{"formula": "H at the Σ = 5 (310)[001] symmetric tilt grain boundary in bcc W", "case": "interstitial solute, 3.15×10¹⁴ atoms/cm²", "xc": "PBEsol with spin–orbit coupling + Landauer transport", "remark": "the same calculation in r2SCAN missed its lab check on pure metals' clean boundaries; may not be converged", "specific resistance added to the clean boundary's [fΩ m²]": -0.030, "specific resistance [fΩ m²]": 1.21, "mean electron reflection probability [%]": 49.4, "Landauer conductance per area [×10¹⁵ S/m²]": 0.4084}
{"formula": "Ni substituting for Al at the Σ5 (310)[001] symmetric tilt grain boundary in θ-CuAl2", "case": "solute coverage of 2.2 nm⁻²", "xc": "LAK + Landauer transport", "remark": "the same calculation in r2SCAN missed its lab check on pure metals' clean boundaries; may include another fault beside the boundary; may not be converged", "specific resistance added to the clean boundary's [fΩ m²]": 0.097, "specific resistance [fΩ m²]": 0.621, "mean electron reflection probability [%]": 36.1, "Landauer conductance per area [×10¹⁵ S/m²]": 0.5810}
{"formula": "Ru-decorated Σ7(321)/[-111] STGB in fcc-Ir", "case": "replacing Ir, 1.21 solute atoms per nm²", "xc": "PBEsol + Landauer transport", "remark": "the same calculation in r2SCAN missed its lab check on pure metals' clean boundaries; the solute hardly binds there; the solute's site lies off the boundary plane; may not be converged", "specific resistance added to the clean boundary's [fΩ m²]": 0.022, "specific resistance [fΩ m²]": 0.746, "mean electron reflection probability [%]": 60.1, "Landauer conductance per area [×10¹⁵ S/m²]": 0.8057}
{"formula": "Ti_Si substitutional defect at the (111) twin boundary of MnP-type NiSi", "case": "solute coverage of 2.63 nm⁻²", "xc": "LAK + Landauer transport", "remark": "the same calculation in r2SCAN missed its lab check on pure metals' clean boundaries; the solute changed the boundary's structure; may not be converged", "specific resistance added to the clean boundary's [fΩ m²]": 0.47, "specific resistance [fΩ m²]": 2.09, "mean electron reflection probability [%]": 56.0, "Landauer conductance per area [×10¹⁵ S/m²]": 0.2674}